First-principles data

* alpha-cristobalite SiO$_{2}$(101) with a surface Cl concentration of 4.9 atoms nm⁻², reaction HfCl4 → HfCl3* + Cl* (opening one of the surface's Si-O bonds), 1.63 nm² supercell, gas pressure 10 Pa: transition-state theory on rev-vdW-DF2//r2SCAN+rVV10 (remark: this method missed its lab check on sticking probabilities; the product can fall back, so it assumes a further step that takes 1 s) log10(net TOF / s⁻¹) at 150 °C, without competing reactions -33.4, log10(net TOF / s⁻¹) at 250 °C, without competing reactions -29.5, log10(net TOF / s⁻¹) at 350 °C, without competing reactions -26.8, log10(net TOF / s⁻¹) at 450 °C, without competing reactions -24.9